MACE-MPA-0 (machine-learned potential) gives Na2CuSbS4 (Amm2) (+1.5% biaxial strain in the (001) plane) (remark: doubtful: it relaxed to a cell whose proportions differ from the given one's by over 8%) a total energy per atom referenced to zero strain of 1.034 meV per atom and an average in-plane stress (σ$_{xx}$ + σ$_{yy}$)/2 (tensile > 0) of 0.454 GPa.
PET-MAD-S 1.6 (machine-learned potential) predicts that Hg$_{5}$Mg$_{2}$STe$_{6}$ (Cm, #8) has a V/N of 33 Å³/atom.
r²SCAN gives PdPtSi$_{2}$ (P4mm, #99) an electronic density of states near the Fermi level (within about 0.2 eV) of 0.180 states/eV per atom and a mean magnitude of the group velocity on the Fermi surface of 7.652 10⁵ m/s.
MACE-MPA-0 (machine-learned potential) gives As$_{2}$CuU (P4/nmm, #129) (+1.5% biaxial strain in the (001) plane) a total energy per atom referenced to zero strain of 3.948 meV per atom and an average in-plane stress (σ$_{xx}$ + σ$_{yy}$)/2 (tensile > 0) of 2.202 GPa.
AM05 gives Pd$_{4}$TiV (C2/m, #12) an electronic density of states near the Fermi level (within about 0.2 eV) of 0.910 states/eV per atom.
LDA gives Ag$_{3}$Ni$_{2}$Sc$_{3}$ (P-62m, #189) an electronic density of states near the Fermi level (within about 0.2 eV) of 0.664 states/eV per atom.
GGA-PBEsol predicts that C$_{8}$Si$_{4}$TaTi$_{3}$ (R3m, #160) has a V/N of 12 Å³/atom.
MACE-MPA-0 (machine-learned potential) gives Ag$_{6}$Co (R-3m, #166) a formation energy per atom of 0.2 eV atom⁻¹.
GW (G₀W₀@PBE) predicts that GeSiO4 (I41md) (+1.5% biaxial strain in the (001) plane) has a calculated direct band gap of 5.489 eV.
r²SCAN gives ZrCu3S4 (P-43m) a V/N of 21 Å³/atom.
LDA gives C$_{7}$H$_{5}$NO$_{5}$ (P-1, #2) (+1.5% biaxial strain in the (001) plane) a calculated direct band gap of 2.542 eV.
r²SCAN predicts that γ-Nb4N3 (I4/mmm) (+1.5% uniaxial strain along [110], other dimensions held) has a mean NN distance of 2.180 angstrom, a minimum first-shell coordination distance d$_{min}$ of Nb of 2.154 angstrom and a distance from niobium to the furthest atom in its first coordination sphere of 2.236 angstrom.
r²SCAN gives MnO$_{4}$TiV (Cm, #8) (+1.6% biaxial strain in the (010) plane, other dimensions held) a degree of spin polarisation around E$_{F}$ of -14.31 % and a max. atomic spin moment m$_{s}$ of 4.384 Bohr magnetons.
GGA-PBEsol predicts that AlB$_{4}$Mn$_{2}$Ta (Pmmm, #47) has a V/N of 9 Å³/atom.
HSE06+D3 predicts that Bi$_{5}$S$_{4}$SbTe$_{5}$ (P3m1, #156) (+2% biaxial strain in the (0001) plane) has a V/N of 31 Å³/atom.
r²SCAN gives Zr6FeCd5 (Immm) (at 6 GPa) an electronic density of states near the Fermi level (within about 0.4 eV) of 0.644 states/eV per atom.
MACE-MPA-0 (machine-learned potential) predicts that Al$_{5}$InRb$_{4}$ (Imm2, #44) (+1% biaxial strain in the (001) plane) has a V/N of 34 Å³/atom.
r²SCAN gives Mn4Ni5 (I4/mmm) (-3% biaxial strain in the (001) plane) (remark: not the ground state; doubtful) a total energy per atom referenced to zero strain of 15.54 meV per atom and an average in-plane stress (σ$_{xx}$ + σ$_{yy}$)/2 (tensile > 0) of -7.301 GPa.
GFN1-xTB (tight binding) gives 2H-WSe2 (P63/mmc) an average electron effective mass of 0.56 m_0.
r²SCAN gives Mn2Pd3Ag4Au2 (C2/m) (no spin) an electronic density of states near the Fermi level (within about 0.4 eV) of 1.327 states/eV per atom and a total energy relative to the ferromagnetically initialized calculation of 3354 meV per Mn atom.
WC gives AgAlO$_{2}$ (P6$_{3}$/mmc, #194) (remark: doubtful) a directionally averaged hole effective mass (harmonic mean) of 3.313 m_0.
rVV10 gives S$_{6}$Se$_{2}$TaW$_{3}$ (P3m1, #156) a lowest zone-center optical phonon frequency (negative if imaginary) of 14.41 cm⁻¹.
SOGGA11 gives Mn$_{2}$Ni$_{3}$ (R-3m, #166) (-2.4% biaxial strain in the (10-10) plane) a calculated bandgap of 0.0 eV.
GGA-PBEsol predicts that CoNi$_{9}$Pt$_{2}$ (P-3m1, #164) (+1% biaxial strain in the (0001) plane) has a net magnetization of 0.7 μ_B/atom.
MACE-MPA-0 (machine-learned potential) predicts that Ge$_{12}$SiSn$_{3}$ (P3m1, #156) has a lowest zone-center optical phonon frequency (negative if imaginary) of 26.88 cm⁻¹.
r²SCAN gives FeNi3Cu4 (I4/mmm) (at 15 GPa) an electronic density of states near the Fermi level (within about 0.2 eV) of 0.778 states/eV per atom, a degree of spin polarisation around E$_{F}$ of -43.99 % and a max. atomic spin moment m$_{s}$ of 3.016 Bohr magnetons.
OFR2 gives Al$_{3}$InP$_{4}$ (Amm2, #38) (-1% biaxial strain in the (100) plane) a calculated bandgap of 1.5 eV.
GGA-PBEsol predicts that CsSbTe2 (R3m) has a lowest zone-center optical phonon frequency (negative if imaginary) of 47.01 cm⁻¹.
LDA predicts that CCrNTi$_{3}$ (Amm2, #38) (spins up-up-down) has a calculated bandgap of 0.0 eV.
B3LYP predicts that CdLi$_{2}$SiTe$_{4}$ (I-42m, #121) (-1.5% uniaxial strain along [001]) has a calculated bandgap of 2.4 eV.
r²SCAN predicts that CdMgSTe (I-4m2, #119) (at 2 GPa) has a lattice parameter a of 5.672 angstrom, a unit-cell edge length c of 11.27 angstrom, a crystal density of 5.428 g/cm^3, a mean NN distance of 2.645 angstrom, a minimum first-shell coordination distance d$_{min}$ of Cd of 2.620 angstrom and a distance from cadmium to the furthest atom in its first coordination sphere of 3.016 angstrom.
BEEF-vdW predicts that Ru4Rh3Co (Pm) has a net magnetization of 0.2 μ_B/atom.